Computed values

## H-terminated Si(001)-(2×1) except at the reaction site, reaction BH2* + H* → BH* + H2(g) (elimination from an adsorbed fragment; the group's H leaves with the other site's H) at the two atoms of one dimer (Si-BH2 and Si-H), 2.36 nm² cell
HSE06-D3(BJ)//r²SCAN+rVV10 results
remark: not checked against measurements
E_act: 2.77 eV

## the 180° domain wall on (010) in polar orthorhombic (Pca21) Hf0.944Si0.056O2, with the tetragonal pattern kept and the polar layers in register, one random arrangement of 216 sites
r²SCAN+rVV10 results
remark: not checked against measurements; the walls aren't all flat; a lower form on the path isn't counted
DW energy: 134 mJ/m²
mean barrier for the wall to move one step, held flat (with oxygen staying in its cation tetrahedron): 71 mJ/m²

## HfO2:In (Pca2₁, 6.25% cation-site substitution, 1.56% of O sites vacant for charge balance), stress-free, one quasi-random Hf30In2O63 cell, single domain, axis 1 the long one and 3 along the polarization as counted from fluorite
r²SCAN+rVV10 results
clamped-ion contribution to the piezoelectric constant e33: 0.58 C/m²
internal-strain term of e33: -1.77 C/m²
clamped-ion elastic stiffness constant c33: 451 GPa

## the reaction Al(C2H5)I* → AlI* + C2H5* on Al-terminated Al3Ta(110)
harmonic transition-state theory on rev-vdW-DF2 results
remark: this method missed its lab check on barriers; the surface itself rearranges; the saddle has no imaginary mode on a rigid slab
log10 k_b (s⁻¹ per site, unit coverages) at 300 °C: 9.9

## Cl on O's site in amorphous In-Ga-Zn oxide (In:Ga:Zn = 10:1:1), at an O site originally bonded to Ga at 1.86 Å, In at 2.18 Å, In at 2.24 Å, In at 2.28 Å, Fermi level at the conduction band minimum, against ½Cl2 and ½O2
HISS results
remark: a learned potential made the glass; not checked against measurements; one site in one model; includes a lasting rearrangement of the glass
formation energy of the defect in the +1 charge state: 2.06 eV

## aluminum nitride (space group No. 186), Fe substituting for Al at an a-type threading edge dislocation (TED), Burgers vector 1/3⟨11-20⟩, line along [0001], glide plane (1-100), core structure: 4 ring, one defect per 10.0 Å of line
r2SCAN results
d_min(Fe–X) in bulk, X = any neighboring atom, charge state 0: 1.96 Å
net charge on the iron atom from Löwdin population analysis, for the bulk defect with total charge 0: 1.58 e
local magnetic moment of Fe in the bulk host, charge state 0 (Hirshfeld partitioning): 3.89 Bohr magnetons
relaxation volume Ω_rel in the bulk for charge state 0: 2.6 Å3

## a-In–Ga–Zn–O with cation ratio In:Ga:Zn = 2:2:1, O atom (bonded to 1 In, 2 Ga and 1 Zn; 3.35 Å from the defect) at interstitial H (charge +1; as a hydroxyl; nearest metals In at 2.6 Å, Ga at 2.6 Å, In at 2.7 Å, Ga at 2.7 Å and Ga at 3.0 Å)
r2SCAN results
remark: not checked against measurements; a learned potential made the glass; without the cell's charged background, about 0.2 eV higher per unit of positive charge; with the core hole its sign may differ
initial-state O 1s core-level shift (CLS) from the mean O binding energy in the defect-free film: 0.46 eV
defect-induced initial-state shift in the O 1s binding energy of the same atom: 0.38 eV

## gaseous Ge(allyl)2, name: bis(allyl)germanium
B2GP-PLYP-D3(BJ)//ωB97X-D3(BJ) results
remark: not checked against measurements
IE_v: 7.88 eV
adiabatic ionisation energy: 7.45 eV
adiabatic electron affinity (AEA) for forming the rearranged anion: 0.49 eV
vertical detachment energy (VDE) of the structurally rearranged anion: 1.05 eV

## α-SnO (space group P4/nmm), interstitial Cr
HSE06 results
remark: an unsure finite-size correction; a lower state may be missing; less sure for a partly filled d or f shell; this method missed its lab check
(+/0) charge transition level above the VBM: 0.30 eV
(+/0) charge transition level below the CBM: 0.04 eV

## the gas-phase reaction Ru(C2H5)Cp(CO) + Si(OOH)(OSiH3)3 → RuH(OOSi(OSiH3)3)(C2H5)Cp(CO), second reactant: a molecular model of a hydroperoxide; surface modeled: silica
ωB97M-V//ωB97X-D3(BJ) results
remark: not checked against measurements; a species has a lower, rearranged form
ΔH_rxn at 298 K: -4.5 kJ/mol
ΔG_rxn (100 °C, 1 bar): 78.6 kJ/mol
ΔG_rxn (200 °C, 1 bar): 101.6 kJ/mol
ΔG_rxn (300 °C, 1 bar): 124.4 kJ/mol
ΔG_rxn (400 °C, 1 bar): 147.2 kJ/mol

## elementary step CHNH2* + * → CHNH* + H* on Ni(111)
optB88-vdW//rev-vdW-DF2 results
remark: not checked against measurements
reaction energy at infinite separation of the adsorbed species: -0.33 eV

## Ca/Hf co-substituted wurtzite GaN with cation-site fractions of 16.7% Ca and 16.7% Hf, (0001) film at 0% biaxial strain, one quasi-random Ga32Ca8Hf8N48 cell, single domain
PBEsol results
remark: the same calculation in r2SCAN+rVV10 missed its lab check
effective thin-film piezoelectric coefficient d33,f (substrate-clamped, along the surface normal): 6.61 pm/V

## alpha-quartz SiO2 (space group P3221), interstitial Pt, charge +1, spin 1/2, about C2 symmetry, nucleus: O with 2 Si at 1.67 Å and 1 Pt at 2.05 Å, 2.05 Å from the atom with the most spin, mean of 2 alike
r²SCAN on HSE06 geometries results
¹⁷O quadrupolar coupling constant C_Q: 5.85 MHz
atomic spin population (Voronoi partitioning): 0.020 electrons

## V_O near the SiO2/Si0.5Ge0.5(001) interface, Si0.5Ge0.5 strained to Si, 0.7 Å into the amorphous SiO2 from interface 2, at a site bonded to 2 Si
HSE06 results
remark: one site in one model; one charge is only metastable; this method missed its lab check; includes rebonding
Franck–Condon (vertical) charge transition level, +1 → 0, above the Si0.5Ge0.5 valence band edge: 0.72 eV
lattice relaxation energy following the vertical +1 → 0 transition: 2.74 eV
configuration coordinate displacement ΔQ for the +1/0 transition: 11.3 amu^½ Å

## gaseous trimethoxoaluminium (Al(OMe)3), C atom (bonded to 3 H and O; one of 3 alike), isolated molecule
r²SCAN ΔSCF on r²SCAN+rVV10 geometries results
remark: its lab check passed, but lacked some of these elements
C 1s BE (vs. E_vac, one-point calibration to experiment): 292.20 eV
ΔBE(C 1s) vs. gas-phase CH4 (reference C bonded to 4 H): 1.35 eV
initial-state contribution to the C 1s core-level shift relative to C bonded to 4 H in gas-phase CH4: 1.66 eV
core-hole screening part of the C 1s CLS relative to C coordinated to 4 H in an isolated CH4 molecule: -0.31 eV

## gas-phase reaction AlF3(NHMe2) → AlF3 + HNMe2
a collision-limit estimate on CCSD(T)//PBE0-D3(BJ) results
remark: not checked against measurements
log10 of an upper bound on the high-pressure rate constant in s⁻¹ at 200 °C: -2.5
log10 of an upper bound on the high-pressure rate constant in s⁻¹ at 300 °C: 1.1
log10 of an upper bound on the high-pressure rate constant in s⁻¹ at 400 °C: 3.6

## 4H-silicon carbide, Cr-on-Si substitution, in its lowest form at each charge
HSE06 results
remark: not checked against measurements
ε(0/-1) − E_VBM at ΔV/V = -1.5% (hydrostatic): 2.462 eV
ε(0/-1) − E_VBM at ΔV/V = +1.5% (hydrostatic): 2.367 eV
ε(0/-1) − E_VBM at -2% biaxial (001) strain: 2.500 eV
ε(0/-1) − E_VBM at +2% biaxial (001) strain: 2.147 eV
CTL (0/-1) from the valence band edge at -1% strain, [100] uniaxial loading, most favourable orientation: 2.352 eV
CTL (0/-1) from the valence band edge at +1% strain, [100] uniaxial loading, most favourable orientation: 2.312 eV

## GeF3-SiH3 + H2O2 reaction in water (Ge–Si bond oxidation, cluster model of SiGe), 3 further explicit waters, etchant at 1 mol/L, multistep oxidation
LC-ωPBE-D3(BJ)/SMD//B3LYP-D4 results
remark: this method missed its lab check
Gibbs free energy of association of the separated reactants into the reactant complex at 25 °C: 28.5 kJ/mol
Gibbs free energy of the intermediate (bond cleaved, nothing in its place) relative to the separated reactants at 25 °C: -23.2 kJ/mol
Gibbs energy of the second transition state relative to the separated reactants (Ge-O forms, O-O breaks and H transfer, 25 °C): 53.2 kJ/mol
Gibbs free energy of the product complex relative to the separated reactants at 25 °C: -439.6 kJ/mol

## the reaction NiCp(NO)(g) + 4 SiHCl3(g) + 4 H2(g) → NiSi(s) + CpH(g) + 3 SiCl2(g) + 6 HCl(g) + NH3(g) + H2O(g)
optB88-vdW//rev-vdW-DF2 results
remark: this method missed its lab check, putting depositions too far uphill
ΔE_el for the reaction: 5.04 eV
Gibbs reaction energy at 200 °C, all gases at 1 bar each: 2.79 eV
Gibbs reaction energy at 300 °C, all gases at 1 bar each: 2.26 eV
Gibbs reaction energy at 400 °C, all gases at 1 bar each: 1.74 eV

## clean (0001) facet of Ru, reaction Ru(chd)(CO)3 → C9H7O3Ru* + H* (by C-H scission; Ru(chd)(CO)3 = tricarbonyl(1,3-cyclohexadiene)ruthenium) at a full inhibitor layer of pyridine (bound by pyridine → pyridine*; 2.5 per nm²), 1.57 nm² cell, gas at 10 Pa
transition-state theory on rev-vdW-DF2//r²SCAN+rVV10 results
remark: not checked against measurements; the inhibitors move aside, over an unknown barrier; with estimated vibrations
log10(k/s⁻¹) from the adsorbed state at 250 °C: -4.2

## Si vacancy with added 2 H near the interface of SiO2 on Si(001) (model 3), 3.4 Å into the Si from interface 1
r2SCAN results
remark: one site in one model; one charge is only metastable; the same calculation in HSE06 missed its lab check
Fermi energy relative to the Si VBM at which charge states -1 and -2 are equally stable: 1.03 eV

## diffusion of the Sc self-interstitial in bulk L12 Al3Sc
r2SCAN results
remark: not checked against measurements; the defect's lowest form includes an antisite, and might come apart; a path might leave an antisite behind
E_mig: 0.80 eV

## reaction [Fe(C2H3N3)(H2O)5]²⁺ ⇌ [Fe(C2H2N3)(H2O)5]⁺ + H⁺ in aqueous solution, ligand, in any protonation state: 1,2,4-triazole
r²SCAN-D4/SMD//B3LYP-D4 with no outer waters and a literature proton hydration energy results
remark: the same calculation in ωB97M-V/SMD missed its lab check; the method's mean absolute error on like measurements is 4.0 log units
acid ionization constant (pK_a) at 25 °C: 7.6

## aqueous cleavage of the Ge-O bond of GeH(GeH3)2-OH (a cluster model of germanium) by HF with H3O⁺, 3 further explicit waters, etchant at 1 mol/L, its parts already together, associative path
ωB97M-V/SMD//B3LYP-D4 results
remark: this method missed its lab check
electronic energy of the reactant complex relative to the isolated reactants: -59.0 kJ/mol
relative electronic energy of the adduct intermediate (separated reactants set to zero): -62.2 kJ/mol
electronic energy ΔE of the product complex referenced to the free reactants: -71.3 kJ/mol